Computed values

crystal, symmetry, case, functional, remark, result
BAs, F-43m, "in shear on (001) along [110], other stresses relaxed", r²SCAN, -, elastic strain energy per atom at a shear strain of 1.4% 1.3 meV/atom; elastic strain energy per atom at a shear strain of 3.5% 8.2 meV/atom; elastic strain energy per atom at a shear strain of 7% 32.5 meV/atom; elastic strain energy per atom at a shear strain of 10.5% 72.4 meV/atom; elastic strain energy per atom at a shear strain of 14% 126.7 meV/atom; elastic strain energy per atom at a shear strain of 17.5% 193.6 meV/atom
HfO2, Pca21, "C on O's site next to Ta on Hf's site, charge +3, at a 3-fold site of O, C1 symmetry, local vibrational mode: the only one", HSE06 at r2SCAN's lattice, "its lab check passed, but had no case like this", mode frequency (harmonic) 1001 cm^-1
β-Ga2O3, -, "nearest-neighbor In_Ga–Zn_Ga pair, charge 0, spin 1/2, on the Ga site with 4 O at a mean 1.84 Å and the Ga site with 6 O at a mean 2.00 Å, about Cs symmetry, nucleus: In with 6 O at 2.07 to 2.20 Å, part of the defect, 3.7 Å from the atom with the most spin", DD-PBE0 on HSE06 geometries, the isotropic part lacks core polarization, indium-115 isotropic HFC constant -5.51 MHz; anisotropic ¹¹⁵In hyperfine interaction constant b (A∥ = a + 2b) -0.23 MHz
β-Si3N4(0001) with OH and NH coverages of 6.0 and 6.0 nm⁻², -, "band of the symmetric C-H stretch of CH3 bonded to Si (3 modes per cell) at the reacting site after the step O-H* + SiMe3(NMe2) → O-SiMe3* + HNMe2, 1.5 nm² cell", rev-vdW-DF2, such values missed their lab check in r2SCAN+rVV10; the product may have lower forms, intensity-weighted band center in the harmonic approximation 2930 cm^-1
"layered hexagonal phase of AlN containing zinc at 8.33% and germanium at 8.33% of the cation sites, constrained to stay flat", -, "stress-free, one quasi-random Al40Zn4Ge4N48 cell", r²SCAN, not checked against measurements, a lattice parameter 3.299 angstrom; c 4.229 angstrom
step Ir(cyclo-CH2CH2CHCHCH2CHCHCH)(EtCp)* → Ir(EtCp)* + cyclo-CH2CH2CHCHCH2CHCHCH* on Ir(100), -, -, rev-vdW-DF2, DFT didn't follow the whole path, "r(Ir···C) of the scissile bond in the transition structure 2.18 angstrom; magnitude of the TS imaginary frequency with the slab atoms held fixed 161 cm^-1; transition-state net Bader charge of the adsorbate -0.08 e; ZPE correction to Ea,fwd 0.00 eV"
aqueous equilibrium [Co(NO3)2(H2O)3] + NO3⁻ ⇌ [Co(NO3)3(H2O)3]⁻, -, "ligand, in any protonation state: nitrate", LC-ωPBE-D3(BJ)/SMD//B3LYP-D4 with no outer waters, the same calculation in ωB97M-V/SMD missed its lab check; the method's mean absolute error on like measurements is 10.4 log units, log10 of the stability constant at 25 °C -1.3
pristine W(110), -, "band of the skeletal bend at N bonded to two C and two W (mixed with the rock of CH3 bonded to N; the highest in wavenumber of 3 such; one mode per cell) at the reacting site after the step SiMe3(NMe2) → SiMe3* + NMe2*, 1.1 nm² cell", r2SCAN+rVV10, such values missed their lab check in r2SCAN+rVV10; the product may have lower forms, harmonic normal-mode frequency 521 cm^-1; harmonic wavenumber with deuterium substituted for hydrogen 442 cm^-1
clean platinum (111) surface, -, "ordered monolayer of the phosphonic acid C12H27O3P (R-PO(OH)2 → RPO3H* + ½ H2, R = dodecyl), 5 molecules per nm², 1 per cell", rev-vdW-DF2, not checked against measurements; includes a rearrangement of the surface, reaction energy per molecule relative to the uncoated surface and gas-phase molecules (negative = favorable) -1.70 eV; monolayer formation energy per unit area from the uncoated surface and the gas (negative if favourable) -8.5 eV/nm²
atomic boron incorporated interstitially just below the (111)-oriented Mo surface, -, "1.9 B atoms/nm², most stable site 2.15 to 4.3 Å deep", rev-vdW-DF2, -, maximum relaxation distance of any host atom 0.54 angstrom; lattice distortion energy of the host 1.82 eV
ZrN, No. 225, Fe diffusing interstitially, PBEsol on r2SCAN geometries, not checked against measurements, "migration barrier in all three dimensions 0.21 eV; transition-state solution energy of Fe, highest saddle, vs. elemental bulk Fe 6.49 eV"
"polar orthorhombic (Pca21) HfO2 with La on 6.25% of the cation sites and compensating vacancies on 1.56% of the O sites, with the dopants filling adjacent cation planes in turn, normal to the polar phase's b axis", -, "stress-free, Hf30La2O63 cell", GGA-PBEsol, not checked against measurements, average high-frequency dielectric constant ε∞ 5.11
A-La2O3, -, "point defect Ge_La, charge -2, spin 1/2, about C1 symmetry, nucleus: La with 7 O at 2.34 to 2.81 Å, 3.89 Å from the atom with the most spin", DD-PBE0 on HSE06 geometries, this charge is never the stable one; the isotropic part lacks core polarization, ¹³⁹La Fermi contact hyperfine coupling 15.1 MHz; b(¹³⁹La) (A∥ = a_iso + 2b) 1.80 MHz
RhCl(PF3)2 on the (111) surface of rhodium precovered with 23.5 boron atoms per nm², -, 1.57 nm² cell, optB88-vdW//rev-vdW-DF2, "the same calculation in rev-vdW-DF2 missed its lab check on clean surfaces; the surface itself rearranges; a bond is so stretched that an adsorbate may be little more than its pieces; the layer rearranges into a higher form than its reference, and a lower one may exist; it may split as it lands; the layer has a lower arrangement that the search missed; the search may have missed a lower arrangement of the layer", "adsorption energy, with more negative values meaning stronger binding -4.17 eV"
amorphous In-Ga-Zn oxide (In:Ga:Zn = 1:3:6), -, "O atom (bonded to 2 Ga and 1 Zn; 3.97 Å from the defect) at interstitial H (charge -1; as H on metal; nearest metals Zn at 1.7 Å, Ga at 1.7 Å, Zn at 2.5 Å, Zn at 2.9 Å and Zn at 3.1 Å)", LAK on r2SCAN geometries, such values missed their lab check; a learned potential made the glass; usually not the lowest form at this charge, oxygen-17 quadrupolar coupling C_Q 3.97 MHz
Al3Ru2, No. 139, "Os2Al3-type structure, in tension along [110], other stresses relaxed", GGA-PBEsol, not checked against measurements; in r2SCAN an instability sets in before the peak, engineering strain corresponding to the ideal tensile strength 27.5 %
SiCl3–Cl bond-breaking step SiCl4* → SiCl3* + Cl* on Si-terminated NiSi2(111) with 1.7 PF3 nm⁻² preadsorbed, -, 1.15 nm² cell, r2SCAN+rVV10//rev-vdW-DF2, "the same calculation in rev-vdW-DF2 missed its lab check on clean surfaces' barriers; any barrier to entering the layer is left out; only an estimate, as no saddle converged", ETS − E(gas-phase reactant) 0.17 eV
SiO2/Si(001) (model 2), -, "Si dangling bond (backed by three Si, a centre of the Pb family) near the interface, 1.1 Å into the Si from interface 1, total charge 0, reaction: Si-H → bare Si + H in a nearby bond", HISS + transition-state theory with a kT/h prefactor, one path at one site in one model; the same calculation in HSE06 missed its lab check, "base-10 logarithm of the zero-point-corrected forward rate in s⁻¹ at 125 °C -23.5; base-10 logarithm of the zero-point-corrected forward rate in s⁻¹ at 400 °C -8.4; log10 kr (s⁻¹, ZPE-corrected, T = 125 °C) 3.6; log10 kr (s⁻¹, ZPE-corrected, T = 400 °C) 7.6"
In0.5Ga0.5As(110) (clean surface), -, "C atom (bonded to H, O and 2 C) of intact adsorbed iPrOH, coverage 0.69 per nm²", HSE06 ΔSCF on r2SCAN+rVV10 geometries, not checked against measurements; the alloy is an ordered stand-in, "core-level shift of C 1s relative to C bonded to H, O and 2 C in gaseous iPrOH -0.37 eV"
amorphous SiBCN with 8 at.% H (Si28B24N54C8H10 model), -, "reaction Si-N + CH3OH → Si-OCH3 + H-N of one molecule with one Si-N bond, at one 1.84 Å bond picked for a low transition state and for a low product, with the attacked Si bonded to 4 N, and the leaving N to 3 Si at angles of 108° and 129° to the bond", rev-vdW-DF2 on r2SCAN+rVV10 geometries, not checked against measurements; the glass is a bond-switching model; this glass's gap and easiest reactions may be those of defects, relative energy ΔE of the reactant complex (free gas + empty glass = 0) -0.94 eV
a-In-Zn-O (In:Zn = 1:2) containing an H_i defect, -, 156-atom sample no. 7, HISS + transition-state theory with r2SCAN prefactors, "a learned potential made the glass; the activation energy is too high, to judge by measurements; corrected for the glass's own relaxation", "log10 D (cm²/s) at 100 °C, q = +1 -15.2; log10 D (cm²/s) at 200 °C, q = +1 -12.3; log10 D (cm²/s) at 300 °C, q = +1 -10.5; log10 D (cm²/s) at 400 °C, q = +1 -9.2"
Be-Ge co-doped wurtzite GaN with 12.5% Be and 12.5% Ge on the cation sites, -, "stress-free, one quasi-random Ga36Be6Ge6N48 cell, single domain", HSE, not checked against measurements, "piezoelectric modulus e33 0.59 C/m²; piezoelectric modulus e31 -0.35 C/m²; piezoelectric modulus e15 -0.24 C/m²; effective piezoelectric stress coefficient e31,f of a clamped film -0.49 C/m²"
bare GaN(10-10) surface with no adsorbates, -, "band of the antisymmetric Ga-N stretch of N bonded to three Ga and Si (mixed with the Ga-N stretch of N bonded to two C and Ga; the lower in wavenumber of 2 such; one mode per cell) at the reacting site after the step SiMe3(NMe2) → SiMe3* + NMe2*, 1.0 nm² cell", r2SCAN+rVV10, the product may have lower forms, harmonic normal-mode frequency 539 cm^-1
4H-SiC, P63mc, "Sc on Si's site next to a vacancy of C, 4H polytype, charge -2, spin 1/2, on the hexagonal site of C and the quasi-cubic site of Si, about Cs symmetry", PBEsol on HSE06 geometries, -, N↑ − N↓ summed over all C atoms 0.28 electrons; N↑ − N↓ summed over all Sc atoms 0.20 electrons; N↑ − N↓ summed over all Si atoms 0.53 electrons
Ru, P63/mmc, "Ni-O pair (Ni on Ru's site and interstitial O), 96-site supercell", r²SCAN, "not checked against measurements; only an order of magnitude, with no vibrational entropy", log10 of the equilibrium association constant K = [XY]/([X][Y]) in dilute solution at 100 °C (pair and free-solute concentrations per host atom) 10.1; log10 of the equilibrium association constant K = [XY]/([X][Y]) in dilute solution at 400 °C (pair and free-solute concentrations per host atom) 5.6
interstitial Ta in OSG (SiCOH) (a quarter of bridging linkages CH2), -, "charge 0, mean over cells", HSE06 on r2SCAN geometries, not checked against measurements; the glass is a bond-switching model; a lower path may be missing, "Em (10 Å, from lowest-energy site) 3.51 eV"
"Ge(110), with one H on each top Ge atom", -, "etch step F2(g) → 2 F (together on the site's own Ge), with the surface's Ge-Ge and Ge-Ge parted, and Ge-Ge formed (the first reaction of F2 near the Ge-H end group's bond of (*Ge)(*GeH)2GeH), 1.36 nm² cell", r2SCAN+rVV10, "its k-points omit Γ, so the gap may be too wide", vacuum-referenced highest occupied eigenvalue of the slab prior to the step -4.97 eV; vacuum-aligned LUMO level of the starting slab -2.84 eV
CuAu-ordered GaAlAs2, P-4m2, "K on Ga's site, an ordered alloy", HSE, a charge may not be stable, acceptor ionization energy (0/-) 0.82 eV; acceptor level (0/-) below Ec 1.03 eV; double acceptor level (-/2-) above Ev 0.92 eV; double acceptor level (-/2-) below Ec 0.93 eV
(101)-oriented alpha-cristobalite SiO2 with a silanol number of 4.9 OH/nm2 (all single silanols), -, "reaction O-SiMe(OMe)2* + H2O → O-SiMe(OH)(OMe)* + MeOH (co-reactant's ligand exchange; following O-H* + SiMe(OMe)3 → O-SiMe(OMe)2* + MeOH; the grafted Si is bonded to one O of the surface), 1.63 nm² cell", RPBE//r2SCAN+rVV10, r2SCAN+rVV10 missed its lab check on barriers; a higher saddle may lie on the way, Ea (from the adsorbed state) 1.50 eV; ETS relative to the separated reactants 1.16 eV; E(TS) − E(adsorbed products) 1.45 eV
BN, No. 216, "N knock-on, bonded to 4 B, 184-atom cell at 0 K, kicked along [0.32 -0.48 1], 26° from pointing at a bonded neighbour, on a line that passes 0.6 Å from the N atom 4.4 Å ahead, one trajectory after a recoil of 56.3 eV", HSE06 on r2SCAN geometries, not checked against measurements, maximum potential energy along the trajectory relative to the perfect crystal 47.16 eV
zincite (zinc oxide), -, "substitutional B impurity at the Zn site, q = +1", HSE06 (partly with r2SCAN force constants) + T-matrix, not checked against measurements; the defect's scattering is probably a little low; a charged defect's resonance can depend on the cell's size, lowest phonon resonance frequency (sharp or broad resonance) in the scattering phase shifts 4.7 THz
antipolar orthorhombic (Pbca) HfO2 with La on 6.25% of the cation sites and V on 6.25% of the cation sites, -, "stress-free, one quasi-random Hf28La2V2O64 cell", HSE06 on r2SCAN+rVV10 geometries, not checked against measurements, "HOMO energy relative to the polar Pca2_1 phase, anion-aligned 0.04 eV; E_CBM − E_CBM(polar Pca21 phase), aligned at the anions -0.28 eV"